Computed values

rev-vdW-DF2 run on reaction 1.723 W(s) + HCOOH(g) → 0.04255 W17O47(s) + WC(s) + H2(g) (remark: not checked against measurements) finished: electronic energy change of the reaction, ΔE = -2.75 eV, free energy of reaction, ΔGr, at 200 °C and a partial pressure of 1 bar for each gas = -2.60 eV, free energy of reaction, ΔGr, at 300 °C and a partial pressure of 1 bar for each gas = -2.52 eV, free energy of reaction, ΔGr, at 400 °C and a partial pressure of 1 bar for each gas = -2.45 eV
LAK on r²SCAN geometries run on a-Ga-Zn-O (cation ratio Ga:Zn = 2:1), O atom (bonded to 2 Ga and 1 Zn; 2.77 Å from the defect) at an O vacancy (charge 0; the missing O was bonded to 2 Ga and 1 Zn; nearest metals Ga at 1.7 Å, Zn at 1.7 Å, Ga at 2.4 Å, Ga at 3.2 Å and Ga at 3.5 Å) (remark: such values missed their lab check; a learned potential made the glass; the sign means little, as η is near 1) finished: ¹⁷O QCC (C_Q) = -5.12 MHz
HSE06 hybrid DFT run on bixbyite In2O3 in Ia-3, C on O's site next to Ti on In's site, charge +2, spin 1/2, on the In site with 6 O at a mean 2.19 Å, about C1 symmetry, nucleus: In with 5 O at 2.09 to 2.18 Å, 3.5 Å from the atom with the most spin (remark: the isotropic part lacks core polarization) finished: ¹¹⁵In HFC tensor principal value closest to zero = 12.3 MHz, A(¹¹⁵In) principal value (second largest in magnitude) = 12.8 MHz, largest-magnitude principal component of the indium-115 hyperfine interaction = 21.0 MHz
r²SCAN+rVV10 on r²SCAN geometries run on MoS2 monolayer with S partially exchanged for F (1.4 × 10¹⁴ cm⁻²), recoil ejection of F from the surface, F bonded to 3 Mo atoms of the slab and 0.27 Å lower than the highest atom, initial velocity along the outward normal, 1.40 nm² supercell, T = 0 K (remark: not checked against measurements) finished: energy required to fully detach neutral F without re-optimisation of any atomic positions = 4.64 eV
RPBE on r²SCAN geometries run on cubic nickel disilicide in Fm-3m, cubic, Os diffusion by exchange with a vacancy, substitutional on the Ni site, paired with V_Ni (remark: not checked against measurements; activation energies built on it missed their lab check) finished: Em (3D) = 3.95 eV, maximum saddle-point energy of the dopant-moving jumps, with the lowest dopant–vacancy pair as zero = 3.95 eV
HSE06 ΔSCF on r²SCAN geometries run on a-Ga-Zn-O (cation ratio Ga:Zn = 1:5), metal atom (of those within 4 Å) whose 1s level changes most at an O vacancy (charge +2) (remark: not checked against measurements; a learned potential made the glass; some sites include a lasting rearrangement of the glass) finished: Ga 2p binding energy shift scatter (1σ, 4 sites where the selected atom is Ga) = 0.38 eV, Zn 2p binding energy shift scatter (1σ, 25 sites where the selected atom is Zn) = 0.45 eV
r²SCAN+rVV10//rev-vdW-DF2 run on the reaction Co(CO)3(NO)* → Co(CO)2(NO)* + CO* on Si-terminated CoSi2(111) precovered with 8.1 H per nm², 1.12 nm² cell (remark: the same calculation in rev-vdW-DF2 missed its lab check on clean surfaces' barriers; the layer rearranges into a lower form than its reference; counts from the reactant's rearranged layer; the top may be too high, as its layer is in a higher form than the reactant's) finished: activation energy from the adsorbed reactant = 0.52 eV
harmonic transition-state theory on RPBE//rev-vdW-DF2 run on the reaction SiI2OCH3* → CH3O* + SiI2* on Si-terminated ZrSi2(021) (axes c < a < b) (remark: a lower path, on which other bonds change too, may exist) finished: log10 of the forward rate coefficient in s⁻¹ at 200 °C = 2.3, log10 of the forward rate coefficient in s⁻¹ at 300 °C = 4.1, log10 of the forward rate coefficient in s⁻¹ at 400 °C = 5.5, log10 of the reverse rate constant in s⁻¹ at 300 °C, per site at unit coverages = 0.6
HISS + one-dimensional multiphonon theory with HSE06 coupling run on corundum (Al2O3), bismuth substitutional on aluminum, total spin moment of 0 μB in the +2 charge state and 1 μB in the +1 charge state (remark: depends on where the coupling is taken; such values missed their lab check badly, and real capture can be far faster) finished: hole trapping cross-section at 300 K, direct multiphonon mechanism, trap charge +1 before capture = 1.3e-22 cm²
TASK on r²SCAN geometries run on cubic SiC (3C, F-43m) doped with 7.6×10²⁰ cm⁻³ Pb (1.56% of the C sites), neutral dopants in a periodic supercell, undoped r2SCAN lattice parameters, without SOC (remark: not checked against measurements) finished: shift of the valence band maximum on doping, referenced to the host atomic cores = -0.134 eV, Bloch spectral weight of the VB edge = 85 %, atom-projected weight of Pb at the valence band edge EV = 1.1 %, CBM shift upon doping, with host-core alignment = -0.037 eV, spectral weight retained by the conduction band edge = 96 %, lead character of the conduction band edge = 1.9 %
RPBE ΔSCF on r²SCAN+rVV10 geometries run on bare Rh(111), F atom (in F4W; bonded to W; one of 4 alike) of the adsorbed product of the step WF5* → WF4* + F* (earlier: WF6 dissociates at its bond to F), coverage 1.01 per nm² (remark: its lab check passed, but had no case like this; the product may have lower forms) finished: F 1s binding energy (referenced to the Fermi level, calibrated to one measured line) = 684.55 eV
transition-state theory on RPBE with PBEsol's prefactor run on isolated Ta adatom on Hf(0001) at an A step (square microfacet) (remark: the same calculation in r2SCAN+rVV10 missed its lab check on barriers; functionals disagree on its spin; the slab's magnetism may be an artefact; the prefactor is assumed, and may be tenfold off) finished: kex,down per path (T = 25 °C) = 30000 s⁻¹, kex,down per path (T = 100 °C) = 1e+06 s⁻¹, kex,down per path (T = 250 °C) = 5.5e+07 s⁻¹, kex,down per path (T = 400 °C) = 5e+08 s⁻¹